[r2SCAN+rVV10] HfO2:Gd (Pca2₁, 12.5% cation-site substitution, 3.12% of O sites vacant for charge balance), stress-free, Hf28Gd4O62 SQS supercell, one configuration: volume per cation site = 34.06 Å³, mean polar displacement of the anions from their fluorite sites = 0.244 Å
[r2SCAN+rVV10] Ga-doped wurtzite Al0.67Sc0.33N with Ga on 50% of cation sites, stress-free, single Ga24Sc16Al8N48 special quasirandom structure, collective polarization reversal through the hexagonal-BN-like intermediate: volume per cation site (at the transition state) = 23.01 Å³, c/a ratio (at the transition state) = 1.300, calculated band gap (at the transition state) = 2.21 eV
[r2SCAN+rVV10] ZrO2:Y (Pca2₁, 6.25% cation-site substitution, 1.56% of O sites vacant for charge balance), Zr30Y2O63 SQS (one configuration), (111) film strained biaxially by 0%, collective polarization reversal, o-t-o path: volume per cation site (at the transition state) = 34.21 Å³, calculated band gap (at the transition state) = 4.07 eV
[r2SCAN+rVV10] sphalerite-structure AlN:(Zn,Mo) with 12.5 at.% Zn and 4.17 at.% Mo relative to all cations, stress-free, Al40Zn6Mo2N48 SQS supercell, one configuration: volume per cation site = 21.45 Å³
[r2SCAN+rVV10] polar orthorhombic (space group No. 29) HfO2 co-substituted with Al (12.5% of cation sites) and Ge (6.25% of cation sites) plus compensating O-site vacancies (3.12% of O sites), zero stress, one Hf26Al4Ge2O62 SQS supercell, coherent switching path through the t-phase (remark: the polar phase is strongly distorted; the tetragonal structure is distorted): volume per cation site (at the transition state) = 32.60 Å³, calculated band gap (at the transition state) = 3.97 eV
[r2SCAN+rVV10] Hf0.5Zr0.5O2:Sr (Pca2₁, 6.25% cation-site substitution, 3.12% of O sites vacant for charge balance), stress-free, Hf15Zr15Sr2O62 SQS supercell, one configuration: volume per cation site = 34.02 Å³, mean polar displacement of the anions from their fluorite sites = 0.276 Å
[r2SCAN+rVV10] Ge-doped polar orthorhombic Hf0.5Zr0.5O2 (Pca2₁) with Ge on 6.25% of cation sites, (001) film, -2% biaxial strain, Hf15Zr15Ge2O64 SQS cell, homogeneous polarization switching via Pbcm with O crossing the cation planes: volume per cation site (at the transition state) = 32.06 Å³, calculated band gap (at the transition state) = 4.17 eV
[r2SCAN+rVV10] polar orthorhombic (space group No. 29) HfO2 co-substituted with La (6.25% of cation sites) and Sc (6.25% of cation sites) plus compensating O-site vacancies (3.12% of O sites), stress-free, Hf28La2Sc2O62 SQS supercell, one configuration: volume per cation site = 33.66 Å³, mean polar displacement of the anions from their fluorite sites = 0.266 Å
[r2SCAN+rVV10] polar orthorhombic (space group No. 29) Hf0.5Zr0.5O2 co-substituted with Ga (6.25% of cation sites) and Sc (6.25% of cation sites) plus compensating O-site vacancies (3.12% of O sites), stress-free, Hf14Zr14Ga2Sc2O62 SQS supercell, one configuration (remark: a more distorted form of the stress-free polar phase is lower): volume per cation site = 33.41 Å³, mean polar displacement of the anions from their fluorite sites = 0.205 Å
[r2SCAN+rVV10] polar orthorhombic (Pca21) ZrO2 with Y on 3.12% of the cation sites, Sc on 3.12% of the cation sites and compensating vacancies on 1.56% of the O sites, stress-free, one quasi-random Zr30YScO63 cell, uniform polarization reversal with the polar and spacer layers swapping roles: volume per cation site (at the transition state) = 34.12 Å³, calculated band gap (at the transition state) = 4.11 eV
[r2SCAN+rVV10] polar orthorhombic (Pca21) HfO2 with La on 6.25% of the cation sites and compensating vacancies on 1.56% of the O sites, stress-free, one quasi-random Hf30La2O63 cell: volume per cation site = 33.78 Å³, mean polar displacement of the anions from their fluorite sites = 0.277 Å
[r2SCAN+rVV10] ZrO2:Gd (Pca2₁, 6.25% cation-site substitution, 1.56% of O sites vacant for charge balance), (111) thin film, in-plane biaxial strain -1%, one Zr30Gd2O63 quasirandom supercell, homogeneous ferroelectric switching along the polar/spacer layer-exchange path (remark: 4f levels left out): volume per cation site (at the transition state) = 34.07 Å³, calculated band gap (at the transition state) = 4.34 eV